r2SCAN+rVV10 predicts that a Cl atom (in Cl5Si2; bonded to Si, and to Zn of the surface) of reacted Si2Cl6 (split into Cl5Si2 (on O and Zn) and Cl (on Ga)) on bare amorphous InGaZnO4 (coverage 0.86 per nm²) (remark: one small patch, and a learned potential made the glass; other products may be lower) has a Cl–Si bond length of 2.14 angstrom, an adsorbate–substrate bond distance d(Cl–Zn) of 2.48 angstrom and a height above the topmost non-hydrogen atom of the adsorbate-free surface of 0.6 angstrom.
r2SCAN on r2SCAN+rVV10 geometries predicts that an O atom (in C4H12NOSi; bonded to C and Si; accepting an H bond from O) of the adsorbed product of the step O-SiMe2(NMe2)* + N2O → O-SiMe(NMe2)(OMe)* + N2 (earlier: SiMe2(NMe2)2 binds at O-H and loses NMe2 as HNMe2) on SiO<sub>2</sub>(101) (α-cristobalite, single SiOH: 4.9 nm⁻²) (coverage 0.61 per nm²) (remark: the product may have lower forms) has a Bader atomic charge q(O) in the electronic ground state of -1.38 e, a Bader charge on O in the core-hole state, including the charge of the hole of -0.78 e and a screening electrons gained by the adsorbate with the core hole (Bader count, which overstates charge transfer) of 0.10.